CdMnBr2Cl2, freestanding sheet; PET-OMat-S (machine-learned potential); enthalpy of mixing from the two-dimensional end members CdMnCl4 and CdMnBr4 of the same structure type -1.093 meV/atom